Simulation summary

HfNi2Ga/c-BN(110) contact by r2SCAN -> energy per unit interface area 3.26 J/m^2
trigonal lanthanum oxide (0001) on a zirconium nitride (100) substrate by r²SCAN+rVV10 (remark: this method missed its lab check) -> out-of-plane high-frequency dielectric constant of the film 4.42
nickel(111) bonded to niobium disilicide (11−21) by r²SCAN+rVV10 (remark: this method failed its lab check) -> interfacial work of separation 4.30 J/m^2, work of adhesion (capped at twice the metal surface energy) 4.30 J/m^2, Young contact angle θ_Y 42 deg
ZrNi/α-Ga2O3(11-20) contact by r2SCAN -> energy per unit interface area -5.21 J/m^2
potassium(110)/boron carbide (010) by r²SCAN+rVV10 with HSE06 band edges (remark: this method failed a lab check: a barrier's change between two metals on one substrate) -> n-type Schottky barrier 2.21 eV, p-type Schottky barrier 1.58 eV
titanium aluminide (101) bonded to barium fluoride (111) by r²SCAN+rVV10 -> interfacial distance 1.99 Å
copper(II) sulfide (0001)/tantalum(V) nitride (001) by r²SCAN+rVV10 with HSE06 band edges (remark: this method failed a lab check: a barrier's change between two metals on one substrate) -> n-type Schottky barrier 0.84 eV, p-type Schottky barrier 1.39 eV
cadmium/Ga2AsSb(110) contact by r2SCAN -> energy per unit interface area 0.47 J/m^2
P6/mmm YbSi2(11-20) on P-6m2 InSe(0001) by r²SCAN+rVV10 -> shortest interatomic distance across the interface 3.07 Å, interface dipole potential step ΔV -0.29 eV
NbPd3/silicon(111) contact by r2SCAN -> energy per unit interface area -0.27 J/m^2
interface of β-Si3N4 on Si(111) by r2SCAN (remark: an idealized interface; this method failed its lab check) -> barrier height for holes going from Si3N4 to Si -1.01 eV, barrier height for electrons going from Si to Si3N4 3.31 eV
yttrium monoselenide (100)/Ho2O2Se(01-11) by r²SCAN+rVV10 with HSE06 band edges (remark: this method failed a lab check: a barrier's change between two metals on one substrate; 4f levels left out) -> n-type Schottky barrier 0.44 eV, p-type Schottky barrier 2.53 eV